First-principles data

S1 Sc2 Se1 Te1 in P2₁/m by SCAN (remark: doubtful: it includes the strain energy of another functional's geometry) -> formation energy -1.76 eV atom⁻¹
Nb₆RhGa intermetallic in Pm3̄ by BLYP (remark: doubtful: it includes the strain energy of another functional's geometry) -> formation energy -0.18 eV atom⁻¹
CaPt₃P (calcium platinum phosphide) in I4mm by HSE -> formation energy -0.98 eV atom⁻¹
As1 Au4 Ca4 Sb3 in Imm2 by PET-OMat-S (machine-learned potential) -> formation energy -0.81 eV atom⁻¹
BaCaMo₂O₈ (barium calcium molybdenum oxide) in I4̄ by r²SCAN -> formation energy -2.77 eV atom⁻¹
KAgSe in P4/nmm by HSE -> formation energy -0.78 eV atom⁻¹
Ge2 P3 Si1 in P1̄ by r2SCAN+D3(BJ) -> formation energy -0.06 eV atom⁻¹
CsRb2Na3Bi2 in R-3m by r²SCAN -> formation energy -0.47 eV atom⁻¹
ScHOSe in P21/m by BLYP (remark: doubtful: it includes the strain energy of another functional's geometry) -> formation energy -1.82 eV atom⁻¹
C4 Si2 Ta1 Ti5 in P3m1 by SevenNet-l3i5 (machine-learned potential) -> formation energy -0.86 eV atom⁻¹
Br1 Cs1 F3 O1 Ta1 in P1 by rVV10 -> formation energy -2.92 eV atom⁻¹
Al3 In3 P1 Sb5 in P3m1 by HSE (remark: doubtful: it includes the strain energy of another functional's geometry) -> formation energy -0.25 eV atom⁻¹
BaCa3H4N4 in I4mm by PBEsol+D3 -> formation energy -1.02 eV atom⁻¹
As1 Ga5 P4 in Imm2 by PBEsol+D3(BJ) (remark: doubtful: it includes the strain energy of another functional's geometry) -> formation energy -0.34 eV atom⁻¹
Na₂CdSnSe₄ (sodium cadmium tin selenide) in I4̄ by GGA-PBEsol -> formation energy -0.70 eV atom⁻¹
Heusler MnPd₂Ge by HSE -> formation energy -0.62 eV atom⁻¹
Co2 Sb1 Si1 Y1 in I4mm by HSE (remark: doubtful) -> formation energy -0.59 eV atom⁻¹
TaTiZn₄ intermetallic in Pmmm by r²SCAN -> formation energy -0.12 eV atom⁻¹
LaScNi₄In₂ intermetallic in P6̄m2 by r²SCAN -> formation energy -0.37 eV atom⁻¹
Cd1 Pb4 Se3 Te2 in Cm by GGA-PBEsol -> formation energy -0.43 eV atom⁻¹
WNbC₂ (tungsten niobium carbide) in Amm2 by GGA-PBEsol -> formation energy -0.22 eV atom⁻¹
PbSiGe4 in Cc by AM05 (remark: doubtful: it includes the strain energy of another functional's geometry) -> formation energy 0.13 eV atom⁻¹
Ag1 Rb1 Se1 Te2 in C2/c by GGA-PBEsol -> formation energy -0.35 eV atom⁻¹
Br1 I5 Li1 Na2 Y1 in P1 by r2SCAN+D3(BJ)-ATM -> formation energy -1.80 eV atom⁻¹
SrSnF₆ (strontium tin fluoride) in P312 by PET-MAD-S 1.6 (machine-learned potential) -> formation energy -3.33 eV atom⁻¹
Li2RbPSe2S2 in Fmm2 by r2SCAN+D4 -> formation energy -1.06 eV atom⁻¹
Br1 La1 O2 Pb1 in I4mm by GGA-PBEsol -> formation energy -2.35 eV atom⁻¹
MoCu2 in R-3m by PET-MAD-S 1.6 (machine-learned potential) -> formation energy 0.33 eV atom⁻¹
Ge2 Pt1 Si1 Sr1 in I4mm by GGA-PBEsol -> formation energy -0.69 eV atom⁻¹
B1 Ga3 In2 N6 in Pmm2 by PET-MAD-S 1.6 (machine-learned potential) -> formation energy -0.32 eV atom⁻¹
Mo2RhCu in Pmmm by vdW-DF-C09 (remark: doubtful: it includes the strain energy of another functional's geometry) -> formation energy 0.02 eV atom⁻¹
C1 Mo2 N2 Ti1 in I4mm by DFT-LDA -> formation energy -0.86 eV atom⁻¹